With rev-vdW-DF2, we obtain for Sb₂Te₂S in R-3m a net magnetization of 0.0 μB/atom.
Calculations on Ta2NbO8 in P-1 with DFT-r2SCAN yield a ΔHf of -2.8 eV per atom.
Calculations on MgNiTi₄N₆ in C2/m with DFT-r2SCAN yield a ΔHf of -1.5 eV per atom.
Experimentally, CrSi2 (P6222) has a smallest direct gap of 0.67 eV (optical absorption). With DFT-r2SCAN, we obtain for hexagonal chromium disilicide a calculated lowest direct bandgap of 0.79 eV.
With PBEsol+DMFT at 600 K with a fixed double counting, we obtain for Ca₂Fe₂As₃P in Pm (double counting: fixed, bands: pbesol, kelvin: 600) a share of the density of states projected onto magnetic ions at the poorer gap edge in dynamical mean-field theory (0 if there is no gap or a wide band sets it) of 0.00 %.
With DFT-r2SCAN, we obtain for GaTaO₂ in P-6m2 a ΔHf of -1.9 eV per atom.
Calculations on NaFeSe2 in R3 with r2SCAN+rVV10 yield a volume per atom of 27 Å³ per atom.
With r2SCAN+rVV10, we obtain for MnTiTe2 in C2/m a ΔHf of -0.7 eV per atom.